[DFT (r2SCAN)] a-InGaZnO4 (low density, 5.24 g/cc), O atom (bonded to 2 In and 1 Zn at 1.90 to 2.09 Å), non-defective cell, melt-quench realization 5 (remark: such values missed their lab check; a learned potential made the glass): ¹⁷O QCC (C_Q) = 4.50 MHz, quadrupolar asymmetry parameter ηQ = 0.50